DFT results

When the gas-phase reaction ZnCl(O2CH) → ZnHCl + CO2 is calculated with ωB97M(2)//PBE0-D3(BJ) (remark: not checked against measurements), the one-step activation enthalpy at 298 K is 151.7 kJ/mol.

When the gas-phase oxidative addition RhCl(CO)2 + SiH2Cl2 → Rh(SiH2Cl)Cl2(CO)2 is calculated with CCSD(T)//ωB97X-D3(BJ) (remark: the same calculation in ωB97M-V missed its lab check on activation energies; its basis overbinds saddles with such heavy atoms, so the barrier is probably too low), the ΔH‡ (298 K, singlet path, vs. separated reactants) is -27.8 kJ/mol.

When the gas-phase reaction WCl5 + Si(OOH)(OSiH3)3 → W(OOSi(OSiH3)3)Cl4 + HCl (second reactant: a molecular model of a hydroperoxide; surface modeled: silica) is calculated with r2SCAN-D4//ωB97X-D3(BJ) (remark: not checked against measurements; strong spin-orbit coupling is left out), the activation enthalpy at 298 K relative to the separated reactants on the doublet surface is -12.5 kJ/mol.

When the gas-phase reaction SiHMe(OEt)2 + NH3 → SiHMe(NH2)(OEt) + EtOH is calculated with CCSD(T)//PBE0-D3(BJ) (remark: not checked against measurements; the barrier from the reactants' complex may be much higher), the Δ‡H (one step, 298 K, from separated reactants) is 119.7 kJ/mol.

When the gas-phase reaction PF3 + H2O → PF2(OH) + HF is calculated with PBE0-D3(BJ) (remark: not checked against measurements; the barrier from the reactants' complex may be much higher), the Δ‡H (one step, 298 K, from separated reactants) is 127.4 kJ/mol and the single-step activation entropy from isolated reactants at T = 298 K, p = 1 bar is -144 J/(mol K).

We ran PBE0-D3(BJ) on the gas-phase reaction SnCl3(OiPr) → SnCl3(OH) + propene (remark: not checked against measurements) and found that its one-step activation enthalpy at 298 K is 221.2 kJ/mol and its activation entropy ΔS‡ at T = 298 K and p = 1 bar for a single step is 11 J/(mol K).

When the gas-phase reaction Al(CH3CH(CH2)CH3)2(iPr-amd) → AlH(CH3CH(CH2)CH3)(iPr-amd) + CH3C(CH2)CH3 (iPr-amd: N,N'-diisopropylacetamidinate) is calculated with r2SCAN-D4//PBE0-D3(BJ) (remark: the same calculation in ωB97M-V missed its lab check on main-group barriers), the ΔH‡(298 K), single step is 170.3 kJ/mol.

We ran r2SCAN+rVV10//PBE0-D3(BJ) on the gas-phase reaction Sc(MeCp)3 → Sc(cyclo[C(CH2)CHCHCHCH])(MeCp) + cyclo[C(CH3)CHCH2CHCH] (remark: the same calculation in ωB97M-V missed its lab check on main-group barriers; the saddle lies below the separated products; a bond opens before this saddle, over an unknown barrier) and found that its ΔH‡(298 K), single step is 150.7 kJ/mol.